Simulation summary

At the r2SCAN on rescaled PBEsol geometries level, a freestanding 2.11-nm-diameter nanowire oriented along the [100] direction of cubic cobalt aluminide (CoAl) (Pm-3m, cubic) (88-atom Al44Co44 repeat unit, competing spin configuration, largest moment 1.78 μB, sum of moments 13.25 μB) shows an energy per 88-atom cell relative to the spin state with moments of up to 1.71 μB summing to 10.59 μB of 0.447 eV.